With HSE06-D3(BJ)//r2SCAN+rVV10, we obtain for the reaction O-AlH2(NEtMe2)* + H2O → O-AlH(OH)(NEtMe2)* + H2 (co-reactant's ligand exchange; following O-H* + AlH3(NEtMe2) → O-AlH2(NEtMe2)* + H2; the grafted Al is bonded to one O of the surface) on α-cristobalite SiO2(101) with a single-silanol surface concentration of 4.9 × 10¹⁴ cm⁻² (1.63 nm² cell) (remark: not checked against measurements) an adsorption energy before reaction (negative if bound) of -0.74 eV, a reaction energy (from the separated reactants to the separated products) of -1.42 eV, a reaction energy (from the separated reactants to the adsorbed products, before desorption) of -1.51 eV and a desorption energy of the gaseous product of 0.09 eV. Calculations on the etch step *HfF4 + HF(g) → *HfF4-F + H (on 1 O) (HF splitting its H-F bond) on m-HfO2(-111) fluorinated to 18.3 F per nm² (at a site where one Hf atom starts bonded to O at 1.96, O at 1.98, O at 2.22, F at 2.01, F at 2.05, F at 2.14, F at 2.34 Å, 1.31 nm² cell) with HSE06-D3(BJ)//r2SCAN+rVV10 (remark: not checked against measurements; the surface is metastable, as it has a lower form) yield an adsorption energy before reaction (negative if bound) of -0.71 eV and a reaction energy (from the separated reactants to the product) of 0.65 eV.